DFT results

When Pt1 Si1 Zn1 (F-43m) is calculated with SG4, the calculated E_gap is 0.00 eV.

We ran r²SCAN on S2 Sn1 Sr1 (P4/mmm) (fixed CaSnS2 cell) and found that its ⟨d_NN⟩ is 2.877 Å and its average Sr-site bond length (6 nearest neighbors) is 2.879 Å.